DFT results

HLE17 predicts that a nanosheet of Sr₂SnI₆ in C2/m (2 layers thick) has a mean electron effective mass of 0.70 electron masses.

PBE0 gives Ba₃SrNb₂O₉ in P3̄m1 a calculated widest gap near the Fermi level of 5.325 eV and a calculated gap between filled and empty levels of 5.325 eV.

DFT-LDA predicts that Fe₄Pt₂Pd₅Ni₅ in Cm (remark: doubtful: it includes the strain energy of another functional's geometry) has a formation energy of -0.05 eV per atom.

OFR2 gives the (10-10) surface of BaCuO2 in P3121 (16.3 Å film) a work function of 3.68 eV.

PET-OMat-S (machine-learned potential) gives Ni₆InPdSn₃Sb in Pmm2 a shear modulus (Hill average) of 40.43 GPa, a Young's modulus (Hill average) of 108.8 GPa, a highest zone-centre vibration of the computed cell of 262.3 cm⁻¹, an energy of mixing from Ni6In2Sn3Sb and Ni6Pd2Sn3Sb in the Pmm2 structure of -9.989 meV/atom, a Poisson's ratio (Hill average) of 0.346 and a longitudinal speed of sound in a polycrystal of 4.475 km/s.

HSE06 hybrid DFT predicts that the Mg₂FeGa₃(110) surface in Cmcm (9.0 Å slab) has a net magnetic moment of 0.43 μB per atom.

r²SCAN+rVV10 predicts that MgNiIn in Pnma has a volume of 18.6 Å³ per atom.

DFT (PBEsol) predicts that the (010) surface of Hf3Ti2C2N3 in Imm2 (4.5 Å film) has a work function of 2.64 eV.

DFT (PBEsol) gives HfTaNbC₃ in P4mm a density of states within about 0.4 eV of the Fermi level of 0.300 states/eV per atom.

optB88-vdW predicts that scandium at the hafnium position (ScHf) in YHfGe in P4/nmm (substituted fraction x = 1/8) (remark: doubtful: it includes the strain energy of another functional's geometry) has a substitution energy of -0.09 eV.

r2SCAN meta-GGA gives HfZr₄TiN₆ in Pm a lattice constant a of 5.546 Å, a lattice constant b of 3.200 Å and a lattice constant c of 7.834 Å.

r2SCAN meta-GGA gives a neutral phosphorus-site vacancy (VP) (5-fold site) in Sr₂Cu₄GeP₃ in P4̄m2 (periodic cell with 40 atoms) a density of states within about 0.4 eV of the Fermi level of 0.272 states/eV per atom.

HSEsol predicts that TiMnTe₄ in P3̄m1 has a largest spin moment on one atom of 3.946 μB.

SCAN gives As substituting for Te (site 2 of 2) in Ge2SeTe in Cm (25% As) a calculated gap between filled and empty levels of 0.000 eV.

DFT (PBEsol) gives a neutral palladium antisite on the iron site (PdFe) in Fe₁₂PtPd₃ in Im3̄m (periodic cell with 32 atoms) a density of states within about 0.4 eV of the Fermi level of 1.162 states/eV per atom, a spin polarisation near the Fermi level of -39.67 %, a net spin moment of the cell of 64.58 μB and a largest spin moment on one atom of 2.742 μB.

HSE06 hybrid DFT predicts that Pd₄S in P4̄2₁c has a density of states within about 0.4 eV of the Fermi level of 0.375 states/eV per atom.

DFT (PBEsol) gives RuCo₂Ni₂Al₅ in Amm2 a volume of 11.9 Å³ per atom.

HSE06 hybrid DFT gives a neutral Cl vacancy in a sheet of CoCl3 (32-atom cell) (remark: doubtful: the cell may not be fully relaxed) a calculated widest gap near the Fermi level of 1.591 eV and a calculated gap between filled and empty levels of 1.591 eV.

DFT (PBEsol) predicts that ScAg5 in Amm2 has a density of states within about 0.4 eV of the Fermi level of 0.513 states/eV per atom.

rVV10 predicts that PdNb₂S₂Se₄ in C2/m has a lowest optical phonon at the zone centre (negative if imaginary) of 67.32 cm⁻¹.

DFT (PBEsol) gives the ordered Sc₀.₆Ga₀.₂Al₀.₂N(010) surface in Imm2 (4.4 Å slab) a surface energy of 1.06 J/m².

DFT (PBEsol) gives In5GaSb6 in P2 a calculated gap between filled and empty levels of 0.000 eV.

SOGGA predicts that the MgPd₃P(010) surface in P2₁/m (7.8 Å slab) has a work function of 4.52 eV.

MACE-MPA-0 (machine-learned potential) gives MoCo₂Si₃ in R3m a volume of 13.8 Å³ per atom.